First-principles data

- monoclinic HfO₂, Ru on the Hf site (RuHf), charge +1, spin 3/2, about C1 symmetry, nucleus: Hf with 7 O at 2.03 to 2.22 Å, 3.18 Å from the atom with the most spin: r²SCAN on HSE06 geometries (remark: hardly checked against measurements for such a metal; the isotropic part lacks core polarization) ¹⁷⁷Hf isotropic hyperfine parameter a_iso 9.14 MHz, b(¹⁷⁷Hf) in A∥ = a + 2b 0.81 MHz